Calculated properties

the Zn4Ca5Ge (110) surface [P4/mmm, No. 123] (t_film = 5.1 Å) was studied in r²SCAN, where its average nearest-neighbour interatomic distance equals 2.838 angstrom, its film thickness (nucleus to nucleus) equals 4.031 angstrom and its minimum interatomic distance equals 2.622 angstrom. Within r²SCAN, the neutral aluminum vacancy (site 3 of 3) in Al4InAg3Ba2 [P-4m2, No. 115] (30-atom supercell) is found to have a N(E) within ~0.4 eV of EF of 0.516 states/eV per atom. Ag3SbTe4 [C2/m, No. 12] was studied in r²SCAN, where its lattice parameter a equals 11.76 angstrom, its b-axis length equals 8.444 angstrom and its cell parameter along the c axis equals 4.335 angstrom. Within HSE, Cd2Cs2SPo2 [C2/m, No. 12] is found to have a lattice parameter a of 15.04 angstrom, a b-axis length of 4.778 angstrom, a cell parameter along the c axis of 9.212 angstrom, a crystallographic density Dx of 5.546 g/cm³, an average nearest-neighbour interatomic distance of 2.905 angstrom and a β angle of the conventional unit cell of 121.7 °. A sheet of CoO2 [R-3m] (2 layers) was studied in r²SCAN+D3(BJ), where its WF equals 8.02 eV. The (100) surface of HfPd4In3 [I4/mmm] (11.6 Å film) was studied in HSE, where its N(E) within ~0.2 eV of EF equals 0.350 states/eV per atom. the sodium carbide (010) surface [Immm, No. 71] (t_film = 13.5 Å) was studied in HSE, where its surface energy per unit area equals 0.53 J m⁻². The neutral silicon vacancy in neptunium disilicide [C2/c, No. 15] (supercell of 24 atoms, under silicon-rich conditions) was studied in PET-OMat-S (machine-learned potential), where its E_form equals 0.49 eV.